## interface between SiO₂ and Si(001), Si dangling bond (backed by three Si, a model of the Pb1 centre) near the interface, 0.6 Å into the Si from interface 2, total charge 0, reaction: Si-H + H2S → Si-SH + H2
HISS results
remark: one path at one site in one model; not checked against measurements
E_TS − E_FS: 2.12 eV

## an As dangling bond (backed by one Al, one Ga and one In) near the interface of Al2O3 on As-terminated In0.5Ga0.5As(001), 1.0 Å into the In0.5Ga0.5As from interface 2, the lower As-terminated (001) face of In0.5Ga0.5As against Al2O3, total charge 0, reaction: As• + H2S → As-SH + H
r²SCAN results
remark: one path at one site in one model; the released atom ends up bonded, not free; an end point may not be fully relaxed; more than one step, with one saddle converged; the path dips below its end; HSE06 and r2SCAN have different tops; not checked against measurements
E_TS − E_FS: 0.48 eV

## amorphous SiO₂ surface with 1.4 free OH/nm², etch step (*O)SiF3 + HF(g) + NH3(g) → *OH + NH3(g) + SiF4(g) (HF breaking the last Si-O back bond, with NH3 as the proton's relay; once the site has reacted with 2 HF), initial coordination shell of the reacting Si: 3 F at 1.56, 1.57 and 1.58 Å plus 1 O at 1.59 Å, scissile bond 1.59 Å, supercell area 1.45 nm²
rev-vdW-DF2//r²SCAN+rVV10 results
remark: r2SCAN+rVV10 missed its lab check on barriers; a barrierless path may exist; a higher saddle may lie on the way; one patch of a glass that a learned potential made; one site of one small amorphous model; the saddle covers only a later part of the step; the saddle covers only part of the step; the surface is metastable, as it has a lower form
E(TS) − E(adsorbed products): 0.06 eV

## a Ge dangling bond (backed by two Si and one Ge) near the interface of SiO2 on relaxed Si0.5Ge0.5(001), 0.5 Å into the Si0.5Ge0.5 from interface 2, total charge +1, reaction: Ge-H + H in a bond of the channel → bare Ge + H2
HSE06 results
remark: one path at one site in one model; this method missed its lab check
E_TS − E_FS: 0.82 eV